* Zn3BeTe4 (P-43m): r2SCAN meta-GGA maximum eigenvalue of the hole effective-mass tensor 0.53 m0, hole DOS mass 1.72 m0, splitting between the top two valence bands at the VBM 0.00 eV, closest approach in energy of the top valence band to the next lower band around the VBM 0.00 eV